Calculated properties

formula	symmetry	theory	computed E_gap [eV]
potassium lutetium tetrafluoride (KLuF4)	Cmcm, no. 63	r2SCAN	6.17
Ba2BeAs2	Ibam	HSE06	1.12
sodium molybdenum oxide NaMo3O6	P21/m, no. 11	r2SCAN+rVV10	0.00
Rb2TiTeS2	Cmcm	HSEsol	1.61